Computed values

TiPtCuAl3(010) surface (space group #38), d_slab = 3.7 Å; DFT-PBEsol; surface energy 1.86 J m-2
ScBi2AlO6 (space group #148), lead-on-bismuth substitution, 1/8 substitution; DFT-PBEsol; unit-cell parameter a 5.609 angstrom; lattice parameter c 13.26 angstrom; average bond length at the dopant site (6 nearest neighbors) 2.467 angstrom; relative change in volume per atom -0.255 %